According to DFT-r2SCAN, AgAuPdSn (space group F-43m) has a calculated band gap of 0.00 eV. According to PBEsol+DMFT, the (11-20) surface of KCrS2 (space group P-3m1) (7.2 Å film) has a calculated band gap of 0.34 eV. At the r2SCAN+rVV10 level, the (110) surface of CoPtCu (space group P4mm) (5.7 Å film) shows a calculated band gap of 0.00 eV. At the DFT-HSE06 level, Sb5 Se8 (001) (space group F-43m) (11.7 Å film) shows a calculated band gap of 0.00 eV. At the DFT-HSE06 level, Cd1 Hf1 N2 (space group P3m1) shows a calculated band gap of 2.20 eV. According to r2SCAN+D4, ordered GaSe0.5S0.5 (space group Cm) has a calculated band gap of 1.77 eV. At the N12 level, ordered PdPtNi2Si1.5Ge0.5 (space group Pm) shows a calculated band gap of 0.00 eV. According to DFT-PBEsol, Au1 Cu2 Zn1 (space group Pmm2) has a calculated band gap of 0.00 eV. According to DFT (LDA), Ag1 Ba1 Se3 Y1 (110) (space group Cmcm) (8.1 Å film) has a calculated band gap of 1.85 eV. According to DFT-HSE06, Bi2 Co1 Hf4 Zr2 (space group Amm2) has a calculated band gap of 0.00 eV. At the HISS level, Ga1 Hf3 Mn1 Sb2 Zr2 (space group Amm2) shows a calculated band gap of 0.00 eV. At the DFT-HSE06 level, Ca1 Mg2 Rh1 (010) (space group Pnma) (7.8 Å film) shows a calculated band gap of 0.00 eV. According to SCAN+rVV10, Cs1 Mo3 S3 (0001) (space group P63/m) (8.8 Å film) (remark: doubtful: the gap is so narrow that the bands may be crossed or inverted) has a calculated band gap of 0.13 eV. According to PBEsol+D3(BJ), ordered RbAl0.5In0.5BiH (space group Pm) (remark: doubtful: the gap is so narrow that the bands may be crossed or inverted) has a calculated band gap of 0.13 eV. At the DFT-r2SCAN level, the (111) surface of SrTl3 (space group Pm-3m) (11.3 Å film) shows a calculated band gap of 0.00 eV. According to HSE12s, the (100) surface of Ir3Co (space group Imm2) (6.7 Å film) has a calculated band gap of 0.00 eV.